formula, symmetry, system, method, remark, Lu 4d core-level binding energy shift relative to substitutional Lu on the Hf site in charge state -1 [eV]
monoclinic HfO2, P21/c, "nearest-neighbor Lu_Hf–Ta_Hf pair, charge 0, atom: Lu with 7 O at 2.14 to 2.31 Å, part of the defect", PBEsol ΔSCF on r2SCAN geometries, "such values missed their lab check, which had only other elements", 0.28